Task: estimate the perturbation theory (r2SCAN) result for In2O(PO4) (space group P-1).
Answer: ε$_{∞}$ (AMSET input) 3.9

Task: estimate the perturbation theory (r2SCAN) result for Bi$_{2}$GeTe$_{4}$ (space group R$\bar{3}$m).
Answer: ε$_{∞}$ (AMSET input) 29.4

Q: What does perturbation theory (r2SCAN) give for Mg5CdO6 (space group P-3m1) (temperature: 900, bands: hse06, carriers: electrons, doping: 19)?
A: The ε$_{∞}$ (AMSET input) is 3.4.

Task: estimate the perturbation theory (r2SCAN) result for Ca$_{2}$CdSb$_{2}$ (space group Pnma).
Answer: ε$_{∞}$ (AMSET input) 11.0